{"formula": "the aqueous cleavage of the Ge-O bond of GeH2(GeH3)-OH (a cluster model of germanium) by acid hydrolysis with H3O⁺", "case": "3 further explicit waters, etchant at 1 mol/L, associative path", "xc": "ωB97M-V/C-PCM//B3LYP-D4", "remark": "this method missed its lab check", "ΔG of the reactant complex vs. separated reactants (25 °C) [kJ mol⁻¹]": 19.4, "G_rel of the intermediate (adduct, 25 °C, separated reactants as reference) [kJ mol⁻¹]": 19.4, "ΔG of the product complex vs. separated reactants (25 °C) [kJ mol⁻¹]": 24.2}